Task: estimate the G0W0@r2SCAN result for Mg1 Nb2 O4 [Pnnm] (gap: G0W0, wavelength: 1550, thickness: 500).
Answer: one-shot GW gap Eg to which the spectrum is adjusted 2.22 eV

Q: What does G0W0@r2SCAN give for Ta2O3Cl3 [Amm2] (gap: G0W0, wavelength: 428, thickness: 500)?
A: The one-shot GW gap Eg to which the spectrum is adjusted is 2.25 eV.